Compound	Case	Theory	Remark	Harmonic frequency ω [cm^-1]
α-cristobalite SiO2(101) with 4.9 single silanols per nm²	band of the O-H stretch of OH bonded to Si (one mode per cell) at the reacting site before the step O-SiMe3* + MoO2Cl2 → O-MoO2Cl* + SiMe3Cl (earlier: SiMe3(NMe2) binds at O-H and loses NMe2 as HNMe2), 1.6 nm² cell	rev-vdW-DF2	such values missed their lab check in r2SCAN+rVV10	3653